Formula & Case & Functional & Remark & ZPE correction to the activation energy from the adsorbed state [eV] & Vibrational zero-point correction to the saddle-point energy relative to the infinitely separated reactants [eV] \\
\hline
β-Si$_{3}$N$_{4}$(0001) surface with 6.0 OH groups and 6.0 NH groups per nm² & etch step (*N)2SiF2 + HF(g) + H2O(g) → (*N)SiF3 + *NH + H2O(g) (HF breaking the Si-N back bond, with H2O as the proton's relay; once the site has reacted with 1 HF; the site also has a dative bond to *NH2), simulation cell of 1.50 nm² & r2SCAN+rVV10 & the saddle may be that of another motion; the surface is metastable, as it has a lower form & -0.01 & 0.18 \\